DFT results

Q: What does r2SCAN shifted to the HSE06 gap give for Cs3O(NO2) [I4cm]?
A: The static index of refraction (electronic only) is 1.84, the optical permittivity ε$_{opt}$ is 3.38, the 589 nm refractive index is 1.57, the long-wavelength birefringence is 0.065, the optical anisotropy Δn (589 nm) is 0.031 and the photon energy at which the direct absorption coefficient reaches 1 μm⁻¹ is 1.27 eV.